Computed values

| crystal | symmetry | expt. | method | result |
|---|---|---|---|---|
| tetragonal La<sub>4</sub>Bi<sub>3</sub>Te | I4/mmm | - | r²SCAN+rVV10 | atomic volume 36 Å³/atom |
| tetragonal Ca<sub>2</sub>MnO<sub>4</sub> | I4<sub>1</sub>/acd | Ca2MnO4 (K2NiF4 type, I4/mmm): density = 4.067 g/cm³ (powder, 298 K, from measured lattice constants, X-ray density) | r²SCAN+U | density 4.10 g/cc; formation energy with respect to competing phases -14 meV per atom |